First-principles data

wurtzite ZnO [P63mc], vanadium (V, which isn't a vacancy) on Zn's site, charge +2, spin 1/2, about Cs symmetry, nucleus: Zn with 4 O at 1.94 to 2.10 Å, 3.28 Å from the atom with the most spin, mean of 4 alike by HSE06 → CQ(⁶⁷Zn) 22.9 MHz, η_EFG 0.11, Voronoi spin population of the atom 0.002 electrons, PAW-sphere s spin population of the atom 0.001 electrons, p-orbital spin population in the atom's PAW sphere 0.001 electrons